First-principles data

| formula | space group | case | method | result | experiment |
|---|---|---|---|---|---|
| NaLuO2 | No. 166 | - | DD-r2SCANH with spin-orbit coupling | calculated band gap 7.10 eV | - |
| Li4SrAl2N4 | P21/c | - | r2SCAN | shear modulus 85 GPa; Young's modulus 201 GPa | - |
| Al3F11 | No. 141 | (001) surface | r2SCAN | surface energy 0.86 J/m2 | - |
| W2NiPt3 | P21/m | - | r2SCAN | volume 14.5 Å³/atom | - |
| Cu2HgSnTe4 | No. 62 | - | r2SCAN+rVV10 | density 6.67 g/cm³; energy above competing phases 33 meV/atom; cohesive energy 2.94 eV/atom | Cu2HgSnTe4 (tetragonal, I-42m): density 6.7539 g/cm³ (calculated from lattice parameters, X-ray diffraction) |
| RbK2Li3Cu3(PO4)3 | No. 1 | - | derived from HSE06, and from the study of self-trapping (r2SCAN, with the carrier's self-interaction removed), with any spin-orbit correction | calculated band gap, with any spin-orbit shift, less the depth of the self-trapped hole's level 1.88 eV | - |
| Ca3RuO | No. 221 | - | r2SCAN | largest atomic moment 1.12 μB; magnetisation 0.04 T; size of the spin polarisation at Fermi level 7 %; lead of parallel spins over the best other order 53 meV per magnetic atom | - |
| CaSnF6 | R-3 | - | rev-vdW-DF2 | magnetic moment 0.00 μB/atom | - |
| KHf2N3 | No. 194 | - | r2SCAN | calculated band gap 2.13 eV | - |
| K6CdAs2Se | R-3m | (0001) surface | r2SCAN+rVV10 | surface energy 0.23 J/m2 | - |
| LiCa2Mg2AlN4 | No. 12 | - | r2SCAN | shear modulus 90 GPa; Young's modulus 214 GPa | - |
| Y3Pd2 | No. 127 | - | r2SCAN | density 6.61 g/cm³; energy above competing phases 23 meV/atom; cohesive energy 4.83 eV/atom; states at Fermi level 0.67 per eV per atom | - |
| Ni5As4Te2 | P-3m1 | - | r2SCAN | density 7.43 g/cm³; energy above competing phases 13 meV/atom; cohesive energy 3.84 eV/atom; states at Fermi level 0.58 per eV per atom | - |
| Na2HfGeO5 | P4/nmm | - | DD-RSH-CAM with spin-orbit coupling | calculated band gap 8.05 eV | - |
| KVO3 | Pbcn | - | r2SCAN | formation energy -2.53 eV/atom | KVO3 (orthorhombic, Pbcm): formation enthalpy -1170 kJ/mol, or -2.425 eV/atom |
| MoBTe3 | No. 164 | (0001) surface | r2SCAN+D4 | surface energy 0.16 J/m2 | - |
| MgZn4S5 | No. 31 | - | r2SCAN | volume 19.3 Å³/atom | - |
| LiMn3Sb2 | No. 129 | - | r2SCAN | formation energy -0.30 eV/atom | - |
| SnGe17As2 | No. 160 | - | r2SCAN+rVV10, with faces that a learned potential relaxed and DFT didn't | formation energy of a 5 nm particle, from slabs that a learned potential relaxed and DFT didn't 0.146 eV per atom | - |
| La3Sb2Te3 | No. 193 | face: (0 0 1) | PBEsol | share of the equilibrium shape on {001} 23 % | - |
| Mo2B9P13 | No. 160 | - | r2SCAN | volume 12.8 Å³/atom | - |
| CsTh2Te2S | No. 164 | - | r2SCAN | magnetic moment 0.00 μB/atom | - |
| CsPt3Ga4 | No. 123 | - | r2SCAN+rVV10 | volume 22.2 Å³/atom | - |
| CsHf2N3 | No. 139 | - | r2SCAN | density 9.16 g/cm³; energy above competing phases 42 meV/atom; cohesive energy 6.06 eV/atom | - |